V5Mn4FeCu2 (space group Pmma); DFT (r2SCAN) (remark: the magnetic order is undecided); magnetic moment per atom 0.13 μB per atom
Sn3Ta7O20 (space group Cc); DFT (r2SCAN) (remark: the magnetic order is undecided); magnetic moment per atom 0.03 μB per atom